Computed values

According to DFT-PBEsol, cubic elpasolite cesium sodium yttrium fluoride has a calculated E_g (direct) of 7.078 eV.
According to vdW-DF3-opt2, tetragonal Zr₄NiGe [#97] has a calculated band gap of 0.00 eV.